Calculated properties

When a Zn atom (bonded to 4 O; 1.88 Å from the defect) at an O vacancy (charge +2; the missing O was bonded to 1 In and 3 Zn; nearest metals Zn at 1.9 Å, Zn at 2.3 Å, Zn at 2.4 Å, In at 2.5 Å and In at 3.3 Å) in non-crystalline In-Zn oxide of metal composition In:Zn = 2:1 is calculated with r²SCAN (remark: not checked against measurements; a learned potential made the glass; without the cell's charged background, about 0.2 eV higher per unit of positive charge; with the core hole its sign may differ), the initial-state Zn 1s binding energy relative to the average for zinc in the defect-free film is 0.40 eV and the Zn 1s binding energy shift without final-state effects, relative to the same atom in the absence of the defect is 0.26 eV.
We ran r²SCAN on a Zn atom (bonded to 4 O; 2.56 Å from the defect) at interstitial H (charge -1; as a hydroxyl; nearest metals Zn at 2.2 Å, Zn at 2.3 Å, Ga at 2.4 Å, Ga at 2.5 Å and Zn at 2.6 Å) in amorphous Ga-Zn oxide (Ga:Zn = 1:1) (remark: not checked against measurements; a learned potential made the glass; metals trap two of the electrons; includes a lasting rearrangement of the glass; without the cell's charged background, about 0.2 eV higher per unit of positive charge; with the core hole its sign may differ) and found that its initial-state Zn 1s binding energy relative to the average for zinc in the defect-free film is 0.35 eV and its Zn 1s binding energy shift without final-state effects, relative to the same atom in the absence of the defect is 0.18 eV.
We ran r²SCAN on a Zn atom (bonded to 4 O; 2.71 Å from the defect) at interstitial H (charge -1; as H on metal; nearest metals Zn at 1.6 Å, Ga at 2.6 Å, Zn at 2.7 Å, Zn at 3.0 Å and Ga at 3.0 Å) in non-crystalline Ga-Zn oxide of metal composition Ga:Zn = 1:5 (remark: not checked against measurements; a learned potential made the glass; usually not the lowest form at this charge; includes a lasting rearrangement of the glass; without the cell's charged background, about 0.2 eV higher per unit of positive charge; with the core hole its sign may differ) and found that its initial-state Zn 1s binding energy relative to the average for zinc in the defect-free film is 0.01 eV and its Zn 1s binding energy shift without final-state effects, relative to the same atom in the absence of the defect is 0.04 eV.
When a Zn atom (bonded to 5 O; 3.18 Å from the defect) at an O vacancy (charge +2; the missing O was bonded to 2 In and 2 Zn; nearest metals Zn at 2.3 Å, Zn at 2.3 Å, In at 2.7 Å, In at 3.0 Å and Zn at 3.0 Å) in non-crystalline In-Zn oxide of metal composition In:Zn = 1:2 is calculated with r²SCAN (remark: not checked against measurements; a learned potential made the glass; without the cell's charged background, about 0.2 eV higher per unit of positive charge; with the core hole its sign may differ), the initial-state Zn 1s binding energy relative to the average for zinc in the defect-free film is 0.05 eV and the Zn 1s binding energy shift without final-state effects, relative to the same atom in the absence of the defect is 0.04 eV.
When a Zn atom (with a share of the trapped electrons; neighbours O at 2.00, 2.02 and 2.05 Å; nearest metal Zn at 2.53 Å; 1.69 Å from the defect) at an O vacancy (charge 0; the missing O was bonded to 1 Ga and 3 Zn; nearest metals Zn at 1.7 Å, Zn at 1.7 Å, Zn at 1.9 Å, Ga at 2.1 Å and Ga at 3.3 Å) in a-InGaZnO (In:Ga:Zn = 1:3:6) is calculated with r²SCAN (remark: not checked against measurements; a learned potential made the glass; with the core hole its sign may differ), the initial-state Zn 1s binding energy relative to the average for zinc in the defect-free film is 0.67 eV and the Zn 1s binding energy shift without final-state effects, relative to the same atom in the absence of the defect is 0.38 eV.
We ran r²SCAN on a Zn atom (bonded to 4 O; 3.40 Å from the defect) at interstitial H (charge -1; as a hydroxyl; nearest metals Zn at 2.4 Å, Zn at 2.4 Å, Zn at 2.7 Å, Zn at 2.7 Å and Zn at 3.0 Å) in amorphous In-Zn oxide (In:Zn = 1:5) (remark: not checked against measurements; a learned potential made the glass; it may ionize in a larger cell; metals trap two of the electrons, and in HSE06 such forms are almost never as stable as charge +1; includes a lasting rearrangement of the glass; without the cell's charged background, about 0.2 eV higher per unit of positive charge; with the core hole its sign may differ) and found that its initial-state Zn 1s binding energy relative to the average for zinc in the defect-free film is -0.05 eV and its Zn 1s binding energy shift without final-state effects, relative to the same atom in the absence of the defect is 0.23 eV.
We ran r²SCAN on a Zn atom (bonded to 4 O; 3.88 Å from the defect) at an O vacancy with one H 2.5 Å away (charge -1; as H on metal; the missing O was bonded to 2 Ga and 2 Zn; the metals nearest to the vacant site are Zn at 1.6 Å, Ga at 2.1 Å, Ga at 2.2 Å, Zn at 2.4 Å and Ga at 3.6 Å) in non-crystalline Ga-Zn oxide of metal composition Ga:Zn = 2:1 (remark: not checked against measurements; a learned potential made the glass; metals trap two of the electrons; without the cell's charged background, about 0.2 eV higher per unit of positive charge; with the core hole its sign may differ) and found that its initial-state Zn 1s binding energy relative to the average for zinc in the defect-free film is -0.45 eV and its Zn 1s binding energy shift without final-state effects, relative to the same atom in the absence of the defect is 0.09 eV.
We ran r²SCAN on a Zn atom (bonded to 4 O; 1.95 Å from the defect) at an O vacancy (charge +2; the missing O was bonded to 4 Zn; nearest metals Zn at 1.9 Å, Zn at 2.1 Å, Zn at 2.4 Å, Zn at 2.9 Å and Zn at 2.9 Å) in amorphous In-Zn oxide (In:Zn = 1:3) (remark: not checked against measurements; a learned potential made the glass; without the cell's charged background, about 0.2 eV higher per unit of positive charge; with the core hole its sign may differ) and found that its initial-state Zn 1s binding energy relative to the average for zinc in the defect-free film is -0.11 eV and its Zn 1s binding energy shift without final-state effects, relative to the same atom in the absence of the defect is -0.04 eV.
When a Zn atom (neighbours O at 1.90, 1.91, 2.04, 2.19 and 2.43 Å; nearest metal Zn at 2.58 Å; 2.49 Å from the defect) at interstitial H (charge +1; as a hydroxyl; nearest metals Zn at 2.4 Å, Zn at 2.5 Å, In at 2.5 Å, Ga at 2.7 Å and In at 2.7 Å) in a-InGaZnO (In:Ga:Zn = 2:1:3) is calculated with r²SCAN (remark: not checked against measurements; a learned potential made the glass; includes a lasting rearrangement of the glass; without the cell's charged background, about 0.2 eV higher per unit of positive charge; with the core hole its sign may differ), the initial-state Zn 1s binding energy relative to the average for zinc in the defect-free film is 0.05 eV and the Zn 1s binding energy shift without final-state effects, relative to the same atom in the absence of the defect is 0.34 eV.
We ran r²SCAN on a Zn atom (bonded to 3 O and 1 H; to 4 O without the defect; 1.94 Å from the defect) at an O vacancy holding one H (charge -1; as H on metal; the missing O was bonded to 1 Ga and 3 Zn; nearest metals Ga at 1.8 Å, Zn at 2.1 Å, Zn at 2.2 Å, Zn at 2.8 Å and Zn at 3.2 Å) in non-crystalline Ga-Zn oxide of metal composition Ga:Zn = 1:2 (remark: not checked against measurements; a learned potential made the glass; metals trap two of the electrons, and in HSE06 such forms are almost never as stable as charge +1; without the cell's charged background, about 0.2 eV higher per unit of positive charge; with the core hole its sign may differ) and found that its initial-state Zn 1s binding energy relative to the average for zinc in the defect-free film is 0.72 eV and its Zn 1s binding energy shift without final-state effects, relative to the same atom in the absence of the defect is 0.81 eV.
When a Zn atom (bonded to 4 O; 3.42 Å from the defect) at an O vacancy holding one H (charge +1; as H on metal; the missing O was bonded to 1 Ga and 2 Zn; nearest metals Ga at 1.9 Å, Zn at 1.9 Å, Zn at 2.5 Å, Ga at 3.3 Å and Zn at 3.4 Å) in a-InGaZnO (In:Ga:Zn = 1:1:2) is calculated with r²SCAN (remark: not checked against measurements; a learned potential made the glass; without the cell's charged background, about 0.2 eV higher per unit of positive charge; with the core hole its sign may differ), the initial-state Zn 1s binding energy relative to the average for zinc in the defect-free film is -0.19 eV and the Zn 1s binding energy shift without final-state effects, relative to the same atom in the absence of the defect is 0.04 eV.
When a Zn atom (bonded to 5 O; 2.83 Å from the defect) at interstitial H (charge -1; as a hydroxyl; nearest metals In at 2.6 Å, In at 2.6 Å, Zn at 2.8 Å, In at 2.9 Å and Zn at 3.1 Å) in amorphous In-Ga-Zn oxide (In:Ga:Zn = 2:1:2) is calculated with r²SCAN (remark: not checked against measurements; a learned potential made the glass; it may ionize in a larger cell; metals trap two of the electrons, and in HSE06 such forms are almost never as stable as charge +1; without the cell's charged background, about 0.2 eV higher per unit of positive charge; with the core hole its sign may differ), the initial-state Zn 1s binding energy relative to the average for zinc in the defect-free film is -0.47 eV and the Zn 1s binding energy shift without final-state effects, relative to the same atom in the absence of the defect is -0.17 eV.
We ran r²SCAN on a Zn atom (bonded to 4 O; 2.89 Å from the defect) at an O vacancy with one H 3.4 Å away (charge -1; as H on metal; the missing O was bonded to 1 In, 1 Ga and 2 Zn; the metals nearest to the vacant site are In at 1.4 Å, In at 2.1 Å, In at 2.1 Å, Zn at 3.0 Å and Ga at 3.4 Å) in a-InGaZnO (In:Ga:Zn = 4:2:3) (remark: not checked against measurements; a learned potential made the glass; metals trap two of the electrons, and in HSE06 such forms are almost never as stable as charge +1; without the cell's charged background, about 0.2 eV higher per unit of positive charge; with the core hole its sign may differ) and found that its initial-state Zn 1s binding energy relative to the average for zinc in the defect-free film is 0.11 eV and its Zn 1s binding energy shift without final-state effects, relative to the same atom in the absence of the defect is -0.24 eV.
We ran r²SCAN on a Zn atom (bonded to 5 O; 3.22 Å from the defect) at an O vacancy (charge 0; the missing O was bonded to 2 In and 1 Ga; nearest metals In at 1.4 Å, In at 2.3 Å, Ga at 2.4 Å, In at 3.1 Å and Zn at 3.2 Å) in amorphous InGaZnO4 cooled from the melt at 3 K/ps (remark: not checked against measurements; a learned potential made the glass; with the core hole its sign may differ) and found that its initial-state Zn 1s binding energy relative to the average for zinc in the defect-free film is 0.43 eV and its Zn 1s binding energy shift without final-state effects, relative to the same atom in the absence of the defect is 0.06 eV.
We ran r²SCAN on a Zn atom (bonded to 5 O; to 4 O without the defect; 2.43 Å from the defect) at interstitial H (charge -1; as a hydroxyl; nearest metals Zn at 2.4 Å, Zn at 2.5 Å, Zn at 2.8 Å, Zn at 2.8 Å and Zn at 2.8 Å) in amorphous In-Zn oxide (In:Zn = 1:1) (remark: not checked against measurements; a learned potential made the glass; it may ionize in a larger cell; metals trap two of the electrons, and in HSE06 such forms are almost never as stable as charge +1; without the cell's charged background, about 0.2 eV higher per unit of positive charge; with the core hole its sign may differ) and found that its initial-state Zn 1s binding energy relative to the average for zinc in the defect-free film is -0.05 eV and its Zn 1s binding energy shift without final-state effects, relative to the same atom in the absence of the defect is -0.16 eV.
We ran r²SCAN on a Zn atom (bonded to 4 O; 4.00 Å from the defect) at interstitial H (charge -1; as H on metal; nearest metals Ga at 1.6 Å, Ga at 2.1 Å, In at 3.1 Å, Ga at 3.3 Å and Ga at 3.4 Å) in a-InGaZnO (In:Ga:Zn = 1:4:1) (remark: not checked against measurements; a learned potential made the glass; usually not the lowest form at this charge; includes a lasting rearrangement of the glass; without the cell's charged background, about 0.2 eV higher per unit of positive charge; with the core hole its sign may differ) and found that its initial-state Zn 1s binding energy relative to the average for zinc in the defect-free film is 0.37 eV and its Zn 1s binding energy shift without final-state effects, relative to the same atom in the absence of the defect is 0.09 eV.